{"formula": "Ca5Ir3O12", "sg": "No. 189", "xc": "r2SCAN", "remark": "the magnetic order is undecided", "total magnetic moment per atom [μB per atom]": 0.08}
{"formula": "Er6Cu16Al7", "sg": "No. 225", "xc": "r2SCAN", "remark": "4f moments left out", "total magnetic moment per atom [μB per atom]": 0.00}
{"formula": "α-sodium manganese dioxide", "xc": "r2SCAN", "total magnetic moment per atom [μB per atom]": 0.00}
{"formula": "vanadium monoxide", "sg": "No. 59", "xc": "HSE06", "total magnetic moment per atom [μB per atom]": 0.00}
{"formula": "NiPt8", "sg": "No. 139", "xc": "r2SCAN", "total magnetic moment per atom [μB per atom]": 0.32}
{"formula": "Ca2ZrTiGe2O10", "sg": "P-1", "xc": "r2SCAN", "total magnetic moment per atom [μB per atom]": 0.00}
{"formula": "MnFeCo2", "sg": "No. 123", "xc": "r2SCAN", "total magnetic moment per atom [μB per atom]": 2.27}
{"formula": "Mg2HgZnS4", "sg": "No. 121", "xc": "r2SCAN", "total magnetic moment per atom [μB per atom]": 0.00}
{"formula": "Hf2Ni", "sg": "No. 140", "xc": "r2SCAN", "total magnetic moment per atom [μB per atom]": 0.00}
{"formula": "SnSb4Te", "sg": "No. 10", "xc": "r2SCAN+rVV10", "total magnetic moment per atom [μB per atom]": 0.00}
{"formula": "Zr3IrN", "sg": "No. 63", "xc": "r2SCAN", "total magnetic moment per atom [μB per atom]": 0.00}
{"formula": "hafnium orthosilicate", "sg": "No. 141", "xc": "r2SCAN0", "total magnetic moment per atom [μB per atom]": 0.00}